First-principles data

| Crystal | System | Theory | Remark | Quadrupole coupling C_Q of ¹⁷O [MHz] | Field-gradient asymmetry η |
|---|---|---|---|---|---|
| low-density non-crystalline InGaZnO4 (mass density 5.53 g/cm³) | O atom (bonded to 2 In and 1 Ga; to 3 In and 1 Ga without the defect; 3.33 Å from the defect) at an O vacancy holding one H (charge -1; as H on metal; the missing O was bonded to 3 In and 1 Ga; nearest metals Ga at 1.9 Å, In at 2.6 Å, In at 2.7 Å, In at 3.1 Å and Ga at 3.2 Å) | DFT-r2SCAN | such values missed their lab check; a learned potential made the glass; metals trap two of the electrons, and in HSE06 such forms are almost never as stable as charge +1; includes a lasting rearrangement of the glass | 5.25 | 0.52 |